Computed values

Task: estimate the ωB97X-D3(BJ) result for the gas-phase reaction HF + cyclo[NHSiH2NHSiH2] → NH2SiH2NHSiH2F (second reactant: a molecular model of a silazane ring of two Si; surface modeled: silicon nitride).
Answer: Hirshfeld (stockholder) charge on the silicon atom at the site of reaction in the product 0.44 e

Q: What does ωB97X-D3(BJ) give for the gas-phase insertion SiH2Cl2 + SiCl2 → SiHCl2SiHCl2?
A: The Hirshfeld (stockholder) charge on the silicon atom at the site of reaction in the product is 0.26 e.

Task: estimate the ωB97X-D3(BJ) result for the gas-phase reaction C6H5NH2 + cyclo[OSiH2OSiH2OSiH2OSiH2] → C6H5NHSiH2OSiH2OSiH2OSiH2OH (second reactant: a molecular model of a siloxane ring of four Si; surface modeled: silica).
Answer: Hirshfeld (stockholder) charge on the silicon atom at the site of reaction in the product 0.45 e